First-principles data

1. W₄ZrSc [F4̄3m, No. 216]: DFT (r2SCAN) lattice constant a 7.614 Å, density 13.11 g/cm³, mean distance to the nearest neighbour 2.843 Å, shortest distance from W to its first shell of neighbours 2.686 Å, longest distance from W to its first shell of neighbours 2.698 Å
2. AlPtTa [I4mm, No. 107]: HSE03 density of states within about 0.2 eV of the Fermi level 0.278 states/eV per atom, mean Fermi velocity 4.464 10⁵ m/s
3. SnScIO₆ [P312, No. 149], (0001)-plane biaxial strain: +2.4%, cell clamped out of plane: hybrid DFT (HSE06) calculated smallest direct gap 2.458 eV
4. Al₂PtSc₆ [P6̄2m, No. 189]: PET-OMAD-S (machine-learned potential) elastic constant C44 45.68 GPa, Poisson's ratio (Hill average) 0.276, longitudinal speed of sound in a polycrystal 5.016 km/s, transverse speed of sound in a polycrystal 2.789 km/s, elastic Debye temperature 335.3 K
5. Al₂Ca₆O [C2/m, No. 12]: DFT-PBEsol volume 26 Å³ per atom
6. zincblende aluminum arsenide [F4̄3m, No. 216], +3% strain along the [110] axis, no transverse cell relaxation: optB88-vdW energy relative to the unstrained cell 8.029 meV/atom, uniaxial stress, positive in tension 3.608 GPa
7. NaCa2SbO [P4/mmm]: DFT-PBEsol elastic constant C13 24.48 GPa, elastic constant C33 109.7 GPa, elastic constant C44 44.03 GPa, Poisson's ratio (Hill average) 0.186, longitudinal speed of sound in a polycrystal 5.508 km/s, transverse speed of sound in a polycrystal 3.421 km/s
8. HfCaGeO₅ [C2/c, No. 15], ε_biax = +2% in the (001) plane: DFT (r2SCAN) lattice constant a 6.966 Å, lattice constant b 9.286 Å, lattice constant c 7.409 Å, density 5.665 g/cm³, mean distance to the nearest neighbour 1.885 Å, shortest distance from Ca to its first shell of neighbours 2.252 Å